Q: What does DFT-r2SCAN give for PdPrSb (P6_3/mmc)?
A: The formation energy is -1.2 eV/atom.

Task: estimate the Boltzmann equation in r2SCAN result for aluminum antimonate (AlSbO4) (Cmmm).
Answer: proportion of κ_L due to wave-like phonon tunnelling at room temperature (Boltzmann equation, r2SCAN) 0.60 %, anisotropy factor κ_lat(max)/κ_lat(min) at room temperature from the BTE with the r2SCAN meta-GGA 2.03, r2SCAN BTE phonon thermal conductivity κ_ph in the direction of poorest heat conduction at room temperature 28.56 W m⁻¹ K⁻¹, r2SCAN Boltzmann-equation mean phonon linewidth relative to frequency at room temperature 0.76 % and mean phonon thermal conductivity at room temperature calculated with the r2SCAN functional 44.7 W m⁻¹ K⁻¹

Q: What does DFT-r2SCAN give for AlCdSbTe (R3m)?
A: The formation energy is -0.4 eV/atom.

Task: estimate the r2SCAN, from the optical spectrum result for yttrium monosulfide (YS) (Pm-3m).
Answer: plasma frequency ω_p of the free electrons 4.61 eV

Q: What does an independent-particle absorption spectrum (r2SCAN, shifted to HSE06's gap) give for calcite-type manganese carbonate?
A: The computed energy of the absorption threshold above the fundamental gap is 0.17 eV, the 589 nm birefringence is 0.198 and the n(589 nm) is 1.77.
Measurements on it find a size of the birefringence of 0.22 (rhodochrosite, at 589 nm) and a refractive index of 1.738 (calcite type, geometric mean of ordinary (twice) and extraordinary indices).

Task: estimate the r2SCAN+rVV10 result for Ba6Bi3O2 (I4/mmm).
Answer: lowest plasma frequency ω_p along any direction 0.30 eV, highest Drude plasma frequency along any direction 1.92 eV, plasma frequency for light polarized along a 1.92 eV, b-axis plasma frequency 1.92 eV, plasma frequency for light polarized along c 0.30 eV and rms group velocity of electrons at the Fermi energy 2.45 10⁵ m/s

Q: What does DFT-r2SCAN give for KNa2 (P6_3/mmc)?
A: The density is 0.95 g/cm^3, the energy above the convex hull of competing phases is -3 meV atom⁻¹, the crystal binding energy relative to isolated atoms is 1.00 eV/atom and the DOS(E_F) is 0.56 per eV per atom.

Q: What does DFT-r2SCAN give for delafossite silver indium oxide (R-3m)?
A: The compression modulus is 127 GPa.